formula  system  method  remark  XPS chemical shift ΔE<sub>b</sub> of the Zn 2p level relative to its mean in the defect-free film [eV]
amorphous In-Ga-Zn oxide (In:Ga:Zn = 1:1:4)  Zn atom (with a share of the trapped electrons; neighbours O at 1.98, 1.98 and 2.16 Å; nearest metal Zn at 2.51 Å; 1.51 Å from the defect) at an O vacancy (charge 0; the missing O was bonded to 1 In and 3 Zn; nearest metals Zn at 1.5 Å, Zn at 1.6 Å, Zn at 1.6 Å, In at 2.4 Å and Zn at 3.6 Å)  LAK ΔSCF on r²SCAN geometries  not checked against measurements; a learned potential made the glass  0.42
a-GaZnO (Ga:Zn = 1:2)  Zn atom (neighbours O at 1.93, 1.94 and 2.00 Å; H at 1.69 Å; nearest metal Ga at 2.90 Å; 1.69 Å from the defect) at interstitial H (charge -1; as H on metal; nearest metals Zn at 1.7 Å, Ga at 1.8 Å, Ga at 2.7 Å, Zn at 2.8 Å and Zn at 3.0 Å)  HSE06 ΔSCF on r²SCAN geometries  not checked against measurements; a learned potential made the glass; usually not the lowest form at this charge; includes a lasting rearrangement of the glass; without the cell's charged background, about 0.2 eV higher per unit of positive charge  0.00